Simulation summary

hydroxylated m-HfO2(-111) with terminal and bridging OH coverages of 2.3 and 2.3 nm⁻², surface Hf atom (bonded to 7 O; 1.9 Å below the adsorbate-free surface's top heavy atom) beside reacted F2 (split into 2 × F (on Hf)), at a coverage of 0.76/nm² by r2SCAN ΔSCF on r2SCAN+rVV10 geometries (remark: its lab check passed, but had no case like this; other products may be lower; less sure for a transition metal in a compound) → Hf 4f7/2 binding energy shift relative to the substrate peak 0.27 eV, initial-state contribution to the Hf 4f7/2 core-level shift relative to the substrate peak 0.12 eV, final-state (screening) contribution to the Hf 4f7/2 binding energy shift from the substrate line 0.15 eV
OH-terminated α-cristobalite SiO2(101) bearing 4.9 single Si–OH groups per square nanometer, Hf atom (bonded to 4 O, and to O of the surface) of intact adsorbed Hf(OEt)4, at a coverage of 0.61/nm² by HSE06 ΔSCF on r2SCAN+rVV10 geometries (remark: not checked against measurements; at best metastable, as a reacted form is lower; less sure for a transition metal in a compound) → core-level Hf 4f7/2 binding-energy shift (relative to Hf bonded to 4 O in gaseous Hf(OEt)4) 0.18 eV